| formula | space group | case | method | result |
|---|---|---|---|---|
| 4H-SiC | P63mc | Mg on Si's site next to interstitial O, 4H polytype, charge +1, spin 1/2, on the quasi-cubic site of Si, about C1 symmetry | r2SCAN on HSE06 geometries | total carbon spin population 0.93 electrons; total magnesium spin population 0.06 electrons; total oxygen spin population -0.01 electrons; total silicon spin population 0.02 electrons |
| cubic diamond (C) | - | complex of a substitutional sulfur dopant and a substitutional germanium dopant, q = -1, S = 1/2, approximate Cs symmetry | DD-PBE0 on HSE06 geometries | total carbon spin population 0.73 electrons; total germanium spin population 0.01 electrons; total sulfur spin population 0.26 electrons |